First-principles data

Ni3AlSn (space group P63/mmc); DFT (r2SCAN); mass density 7.73 g/cm^3; energy above the convex hull of competing phases 180 meV atom⁻¹; cohesive energy 4.38 eV/atom; DOS at EF 0.62 per eV per atom
NbN2 (niobium dinitride) (space group P-3m1); DFT (r2SCAN); mass density 6.24 g/cm^3; energy above the convex hull of competing phases 327 meV atom⁻¹; cohesive energy 5.97 eV/atom; DOS at EF 0.05 per eV per atom
Ba2La2NiAs4 (space group Pmmn); DFT (r2SCAN); mass density 5.53 g/cm^3; energy above the convex hull of competing phases 88 meV atom⁻¹; cohesive energy 4.44 eV/atom; DOS at EF 0.41 per eV per atom
Ti3MoN5 (space group P-1); DFT (r2SCAN); mass density 5.86 g/cm^3; cohesive energy 6.29 eV/atom; DOS at EF 0.18 per eV per atom
PbCu6O8 (space group Fm-3m); r²SCAN+U+rVV10; mass density 6.04 g/cm^3; energy above the convex hull of competing phases 42 meV atom⁻¹; vs experiment: density = 6.1 g/cm³ (murdochite, calculated from unit cell, X-ray)
WMn (space group Pm-3m); DFT (r2SCAN); mass density 14.29 g/cm^3; cohesive energy 5.33 eV/atom; DOS at EF 0.884 per eV per atom
Co3Ni4Cu (space group R-3m); DFT (r2SCAN); mass density 9.22 g/cm^3; energy above the convex hull of competing phases 36 meV atom⁻¹; cohesive energy 4.57 eV/atom; DOS at EF 0.88 per eV per atom
HoMgPS (space group Pnma), spin polarization neglected; r²SCAN+rVV10; mass density 4.61 g/cm^3
Ti2Te3 (space group Pbcn); r²SCAN+rVV10; mass density 6.22 g/cm^3; energy above the convex hull of competing phases 98 meV atom⁻¹; cohesive energy 4.24 eV/atom; DOS at EF 0.14 per eV per atom
La3GaP4 (space group Pmc21); r²SCAN+rVV10; mass density 5.19 g/cm^3; energy above the convex hull of competing phases 59 meV atom⁻¹; cohesive energy 5.17 eV/atom; DOS at EF 0.03 per eV per atom
Ga2RuO5 (space group P-1); DFT (r2SCAN); mass density 6.01 g/cm^3; cohesive energy 4.93 eV/atom
ThTe2I2 (space group C2/m); r²SCAN+rVV10; mass density 6.14 g/cm^3; energy above the convex hull of competing phases -10 meV atom⁻¹; cohesive energy 4.02 eV/atom
TaFe4P2 (space group P42/mnm); DFT (r2SCAN); mass density 9.21 g/cm^3; energy above the convex hull of competing phases 102 meV atom⁻¹; cohesive energy 5.13 eV/atom; DOS at EF 0.49 per eV per atom
Hf2O3Se (space group P21/c); r²SCAN+rVV10; mass density 10.24 g/cm^3; energy above the convex hull of competing phases 75 meV atom⁻¹; cohesive energy 7.31 eV/atom
Mn2PtAl (space group Pnma); DFT (r2SCAN); mass density 9.55 g/cm^3; energy above the convex hull of competing phases -10 meV atom⁻¹; cohesive energy 4.57 eV/atom; DOS at EF 0.41 per eV per atom
TaNiSn (space group F-43m); DFT (r2SCAN); mass density 11.25 g/cm^3; energy above the convex hull of competing phases 142 meV atom⁻¹; cohesive energy 5.38 eV/atom; DOS at EF 0.83 per eV per atom
PbMnZrO5 (space group P42/nmc); r²SCAN+U+rVV10; mass density 7.52 g/cm^3; energy above the convex hull of competing phases 31 meV atom⁻¹
FePdPtCr2Te4 (space group P3m1); DFT (r2SCAN); mass density 7.21 g/cm^3; energy above the convex hull of competing phases 204 meV atom⁻¹; cohesive energy 3.60 eV/atom; DOS at EF 0.27 per eV per atom
MgAuSb (space group F-43m); r²SCAN+rVV10; mass density 8.49 g/cm^3; energy above the convex hull of competing phases -69 meV atom⁻¹; cohesive energy 3.27 eV/atom; DOS at EF 0.13 per eV per atom
ZrAgIn (space group F-43m); DFT (r2SCAN); mass density 7.70 g/cm^3; cohesive energy 3.81 eV/atom
BaIr2O5 (space group Imma); DFT (r2SCAN); mass density 9.24 g/cm^3; energy above the convex hull of competing phases 23 meV atom⁻¹; cohesive energy 5.29 eV/atom; DOS at EF 0.50 per eV per atom
MgTaN2 (space group Pmma), spin polarization neglected; DFT (r2SCAN); mass density 9.39 g/cm^3; cohesive energy 6.14 eV/atom; DOS at EF 0.064 per eV per atom
cubic perovskite strontium metasilicate; DFT (r2SCAN); mass density 5.55 g/cm^3; energy above the convex hull of competing phases 278 meV atom⁻¹; cohesive energy 5.99 eV/atom; vs experiment: SrSiO3 (monoclinic, C2/c): density = 3.65 g/cm³
BiPtRhIrO6 (space group C2); DFT (r2SCAN); mass density 9.37 g/cm^3; energy above the convex hull of competing phases 299 meV atom⁻¹; cohesive energy 4.43 eV/atom
CuCoAuSe3 (space group Pca21); r²SCAN+rVV10; mass density 8.85 g/cm^3; energy above the convex hull of competing phases 55 meV atom⁻¹; cohesive energy 3.71 eV/atom; DOS at EF 0.31 per eV per atom
AuCrF7 (space group P-1); r²SCAN+U+rVV10; mass density 5.49 g/cm^3; energy above the convex hull of competing phases 12 meV atom⁻¹
NaZnAlN2 (space group P2/m); DFT (r2SCAN); mass density 4.02 g/cm^3; cohesive energy 3.86 eV/atom
Cu2HgRuSe4 (space group P21/m); r²SCAN+rVV10; mass density 7.76 g/cm^3; energy above the convex hull of competing phases 135 meV atom⁻¹; cohesive energy 3.50 eV/atom; DOS at EF 0.35 per eV per atom
Cu5C2S (space group I4/mmm); DFT (r2SCAN); mass density 6.06 g/cm^3; energy above the convex hull of competing phases 445 meV atom⁻¹; cohesive energy 4.35 eV/atom; DOS at EF 0.36 per eV per atom
VRhGa2 (space group Fm-3m), spin polarization neglected; DFT (r2SCAN); mass density 8.78 g/cm^3; cohesive energy 4.18 eV/atom; DOS at EF 3.312 per eV per atom
CuWO3 (space group C2/m), no spin; DFT (r2SCAN); mass density 7.29 g/cm^3; cohesive energy 5.85 eV/atom; DOS at EF 0.139 per eV per atom
Hg3As4O12Br2 (space group P-1); r²SCAN+rVV10; mass density 7.25 g/cm^3; cohesive energy 3.54 eV/atom